Simulation summary

r2SCAN meta-GGA run on interstitial H near the interface of orthorhombic HfO2(100) on amorphous SiO2, 1.5 Å into the amorphous SiO2 from interface 2, bonded to 1 O at charge +1, bonded to 1 Hf + 1 Si at charge -1 (remark: one site in one model; shallow levels aren't counted; its depth differs with its charge) finished: stable charge state with the Fermi level at the VBM of orthorhombic HfO2 = 1 e, lowest-formation-energy charge state at the CBM of orthorhombic HfO2 = -1 e
HSE06 ΔSCF on r2SCAN+rVV10 geometries run on hydroxylated anatase TiO2(001) slab with 4.7 terminally bound OH per nm² of surface, C atom (bonded to 3 H and Si; one of 2 alike) of intact adsorbed SiMe2(NMe2)2, coverage 0.78 per nm² (remark: its lab check passed, but had no case like this; the real surface's full reconstruction is left out; at best metastable, as a reacted form is lower) finished: binding energy E_b of the carbon 1s level with respect to the vacuum level of the surface without adsorbates (calibrated to one measured line) = 289.25 eV
HSE06 hybrid DFT run on o-hafnium oxide (Pca2_1), (La_Hf + Y_Hf) complex, in its lowest form at each charge (remark: the pair may not be bound; its two charges lie on unlike sites or axes; not checked against measurements) finished: (2-/0) level relative to the valence band maximum = 1.11 eV, shift per unit pressure of the (0/-2) defect level measured from the valence band edge, E_T − E_V = 6 meV/GPa, d(E_C − E_T)/dp, 0/-2 level = 3 meV/GPa
r2SCAN meta-GGA run on non-crystalline In–Ga–Zn oxide with [In]:[Ga]:[Zn] = 5:1:6, In atom (with a share of the trapped electrons; neighbours O at 2.11, 2.14, 2.20 and 2.38 Å; nearest metal Ga at 2.75 Å; 5.27 Å from the defect) at interstitial H (charge -1; as a hydroxyl; nearest metals Zn at 2.4 Å, Zn at 2.4 Å, Zn at 2.4 Å, Ga at 2.6 Å and In at 2.7 Å) (remark: a learned potential made the glass; it may ionize in a larger cell; metals trap two of the electrons, and in HSE06 such forms are almost never as stable as charge +1; includes a lasting rearrangement of the glass) finished: change in s-orbital occupation in the atomic sphere relative to the same atom in the defect-free structure = 0.10
r2SCAN on r2SCAN+rVV10 geometries run on clean (10-10)-oriented AlN surface, surface Al atom (bonded to 3 N, and to N of the adsorbate; 0.1 Å above the adsorbate-free surface's top heavy atom; Al-N 1.87 to 1.89 Å, Al-adsorbate N 1.87 Å; one of 2 alike) beside reacted Sn(NMe2)4 (split into C4H12N2Sn (on Al and N), C2H6N (on Al and N) and C2H6N (on Al)), coverage 0.59 per nm² (remark: other products may be lower) finished: atoms-in-molecules (AIM) charge on Al in the ground state = 2.40 e, QTAIM charge of Al in the presence of the core hole, including the hole's charge = 2.71 e
PBEsol ΔSCF on r2SCAN+rVV10 geometries run on clean β-Si3N4(0001) surface, C atom (in C5MoO5; bonded to O and Mo, and to N of the surface; C-O 1.27 Å, C-Mo 2.06 Å, C-surface N 1.44 Å) of reacted Mo(CO)6 (split into C5MoO5 (on N and Si) and CO (on N and Si)), coverage 0.67 per nm² (remark: its lab check passed, but had no case like this; the surface is metastable, as it has a lower form; other products may be lower; less sure, as electrons probably drifted into a level that the hole pulls down) finished: binding energy E_b of the carbon 1s level with respect to the vacuum level of the surface without adsorbates (calibrated to one measured line) = 292.69 eV
HSE06 hybrid DFT run on ZB gallium arsenide, (O_As + V_As) complex, net spin 0 μB at charge 0 and 1 μB at charge -1 (remark: one charge is never the lowest (negative U); the same atoms are lower as another defect; such energies were too low in their lab check) finished: E_abs for electron photoemission to the conduction band from q = -1 (vertical) = 0.51 eV, photon energy of vertical emission on hole capture at charge -1, if radiative = 0.84 eV
r2SCAN meta-GGA run on amorphous indium zinc oxide with an atomic In:Zn ratio of 1:5, O atom (bonded to 4 Zn at 1.94 to 2.03 Å) (the higher in coupling of 2 such), defect-free, quenched sample 5 (remark: such values missed their lab check; a learned potential made the glass) finished: ¹⁷O quadrupole coupling C_Q (eQV_zz/h) = -0.97 MHz, η (EFG) = 0.55
harmonic transition-state theory on RPBE//rev-vdW-DF2 run on reaction Ni(CH2CHCH2)(Cp)* → Ni(Cp)* + CH2CHCH2* on Ni/Si-terminated NiSi(111) precovered with 3.5 CH3 per nm², 1.16 nm² cell (remark: the layer rearranges into a higher form than its reference, and a lower one may exist; DFT didn't follow the whole path; may be too fast, as any rise to the separated fragments isn't counted; the reactant is unbound in this method, so this means little) finished: log10 of the forward rate constant in s⁻¹ at 200 °C = 7.8, log10 of the forward rate constant in s⁻¹ at 300 °C = 8.8, log10 of the forward rate constant in s⁻¹ at 400 °C = 9.5
RPBE on rescaled rev-vdW-DF2 geometries run on F out-diffusion at the stepped Rh(211) surface, the most weakly bound atom of an adsorbed layer of 5.6 F atoms/nm² (4 per cell), with the others left on the surface, from its most stable site up to 2.15 Å deep to that on the surface (remark: not checked against measurements; metastable, as a structure with a displaced host atom lies lower; the saddle leads to a state with a displaced host atom) finished: overall ΔE‡ (no ZPE correction) = 0.00 eV
harmonic transition-state theory on rev-vdW-DF2 run on WSi2(112) surface reaction SiHCl3* → SiHCl2* + Cl* (tetragonal structure, Si-terminated slab, 14.5 at./nm² of preadsorbed Si), 1.24 nm² cell (remark: this method missed its lab check on clean surfaces' barriers; the search may have missed a lower arrangement of the layer; the saddle is mainly another motion than the bond's breaking) finished: log10 of the reactive sticking probability at 300 °C = -3.7
G0W0@ωB97X-D3(BJ)//ωB97X-D3(BJ) run on gaseous TaHCl3, name: trichlorohydridotantalum (remark: not checked against measurements) finished: E_B of occupied level 7 (numbered from the HOMO, degenerate levels grouped) = 13.7 eV, E_B of occupied level 8 (numbered from the HOMO, degenerate levels grouped) = 14.6 eV, E_B of occupied level 9 (numbered from the HOMO, degenerate levels grouped) = 25.0 eV, E_B of occupied level 10 (numbered from the HOMO, degenerate levels grouped) = 25.4 eV
optB88-vdW on rev-vdW-DF2 geometries run on bare WC(0001), ending in W, ordered monolayer of the phosphonic acid C18H39O3P (R-PO(OH)2 → RPO3H* + ½ H2, R = octadecyl), 3.9 molecules per nm², 2 per cell (remark: not checked against measurements) finished: average reaction energy per adsorbate (uncoated surface and gas as reference, negative = favourable) = -4.83 eV
HSE06 hybrid DFT run on oxygen vacancy near the a-HfO2/a-Al2O3 interface, 0.1 Å into the amorphous Al2O3 from interface 1, at a site bonded to 1 Al + 2 Hf (remark: one site in one model; this method missed its lab check) finished: isotropic HFCC (27Al) of the atom with the largest spin population, charge state +1 = 476.5 MHz
HSE06 on r2SCAN geometries run on single interstitial Co atom in a-Ge2As3Se5, charge +1, mean over cells (remark: not checked against measurements; a learned potential made the glass; the guest binds to a flaw of the glass in some cells) finished: barrier to diffuse 10 Å from its lowest-energy site = 1.11 eV
HSE06 on r2SCAN geometries run on non-crystalline In–Ga–Zn oxide with [In]:[Ga]:[Zn] = 1:1:4, Zn atom (bonded to 4 O; 3.89 Å from the defect) at an O vacancy with one H 2.9 Å away (charge -1; as H on metal; the missing O was bonded to 4 Zn; the metals nearest to the vacant site are Zn at 1.1 Å, Zn at 1.6 Å, Zn at 2.2 Å, Zn at 3.2 Å and Zn at 3.3 Å) (remark: such values missed their lab check; a learned potential made the glass; metals trap two of the electrons, and in HSE06 such forms are almost never as stable as charge +1; includes a lasting rearrangement of the glass) finished: ⁶⁷Zn quadrupolar coupling constant C_Q = 35.1 MHz
r2SCAN meta-GGA run on amorphous indium gallium oxide with an atomic In:Ga ratio of 2:1, O atom (bonded to 2 In and 1 Ga; to 3 In and 1 Ga without the defect; 3.40 Å from the defect) at an O vacancy (charge 0; the missing O was bonded to 4 In; nearest metals In at 1.6 Å, In at 2.2 Å, In at 2.2 Å, In at 2.6 Å and In at 3.6 Å) (remark: such values missed their lab check; a learned potential made the glass) finished: ¹⁷O quadrupole coupling C_Q (eQV_zz/h) = 3.87 MHz, η (EFG) = 0.35
rev-vdW-DF2 run on hydroxylated α-cristobalite SiO2(101) (single silanols, 4.9 OH/nm²), band of the O-H stretch of OH bonded to Ru and Si (one mode per cell) at the reacting site before the step O-Ru(EtCp)* + N2H4 → O-Ru(NHNH2)* + EtCpH (earlier: Ru(EtCp)(dmpd) binds at O-H and loses dmpd as Hdmpd; dmpd = 2,4-dimethylpentadienyl), 1.6 nm² cell (remark: such values missed their lab check in r2SCAN+rVV10) finished: vibrational frequency in the harmonic approximation = 3665 cm⁻¹
r2SCAN meta-GGA run on amorphous gallium zinc oxide with an atomic Ga:Zn ratio of 1:2, O atom (bonded to 1 Ga and 3 Zn; to 1 Ga and 2 Zn without the defect; 3.01 Å from the defect) at interstitial H (charge -1; as a hydroxyl; nearest metals Zn at 2.4 Å, Zn at 2.4 Å, Zn at 2.7 Å, Zn at 2.9 Å and Ga at 3.3 Å) (remark: such values missed their lab check; a learned potential made the glass; metals trap two of the electrons, and in HSE06 such forms are almost never as stable as charge +1; includes a lasting rearrangement of the glass) finished: ¹⁷O quadrupole coupling C_Q (eQV_zz/h) = 3.21 MHz, η (EFG) = 0.70
r2SCAN meta-GGA run on rhombohedral perovskite lanthanum aluminate, (Sr_La + H_i) complex, charge 0, C1 symmetry, local vibrational mode: the 2nd highest of 3, a bend or wag of H across its bond to O finished: vibrational frequency in the harmonic approximation = 1144 cm⁻¹, ω_harm (defect H → D) = 830 cm⁻¹
r2SCAN + T-matrix and Boltzmann transport run on diamond-cubic Ge (Fd-3m), S on Ge's site, charge +2, no free-carrier scattering, 1e20 defects/cm³ (remark: this method missed its lab check on dopants that give free carriers) finished: average mass-only phonon-defect scattering rate at 0.5 THz = 0.0033 ns⁻¹, average mass-only phonon-defect scattering rate at 1 THz = 0.056 ns⁻¹, average mass-only phonon-defect scattering rate at 1.5 THz = 0.34 ns⁻¹, average mass-only phonon-defect scattering rate at 2 THz = 2.2 ns⁻¹, average mass-only phonon-defect scattering rate at 3 THz = 13 ns⁻¹, average mass-only phonon-defect scattering rate at 4 THz = 13 ns⁻¹
optB88-vdW//rev-vdW-DF2 run on OH/D0_23-ZrAl3(110) (Al-terminated) (remark: the same calculation in rev-vdW-DF2 missed its lab check) finished: formation energy w.r.t. H2O(g) + H2(g) = -1.75 eV
DD-RSH-CAM run on ordered Ga0.75Al0.25P (P-43m), Cd_Ga center, an ordered alloy (remark: this charge state isn't settled) finished: nearest-neighbour Cd–P distance, charge state 0 = 2.48 angstrom, Cd off-site displacement, q = 0 = 0.04 angstrom, nearest-neighbour Cd–P distance, charge state -1 = 2.50 angstrom, Cd off-site displacement, q = -1 = 0.00 angstrom
HSE06 hybrid DFT run on Ga vacancy near the pseudomorphic Al0.5Ga0.5N/GaN(0001) interface, 1.6 Å into the GaN from interface 2, the N face, (000-1), of GaN against Al0.5Ga0.5N, at a site bonded to 4 N (remark: one site in one model; a metastable level; the defect moves or rebonds away from this site; a broken-symmetry spin state; this method missed its lab check) finished: ε(+2/+1) − E_VBM, GaN = 0.80 eV, thermodynamic transition level (+2/+1), energy below the conduction band edge of GaN = 2.41 eV, ε(+2/+1) − E_VBM, Al0.5Ga0.5N = 1.11 eV, thermodynamic transition level (+2/+1), energy below the conduction band edge of Al0.5Ga0.5N = 3.04 eV